1. YRbS2 (R-3m): DFT-PBE average electron effective mass 0.58 mₑ
2. HfZr3O8 (P-42m), -3% biaxial strain in the (110) plane, other dimensions held: DFT-PBE average electron effective mass 0.80 mₑ